Calculations on a nanosheet of ScCl (space group No. 166) (number of layers: 3) with r2SCAN+D3(BJ) yield a DOS within ~0.2 eV of EF of 1.630 states/eV per atom.
Calculations on a neutral Mg-on-Sb antisite in Mg2Pt5Sb (space group Pbam) (32-atom cell) with DFT-r2SCAN yield an average outward displacement of the defect's nearest neighbors of -0.032 Å and a displacement d_max of the most displaced host atom of 0.070 Å.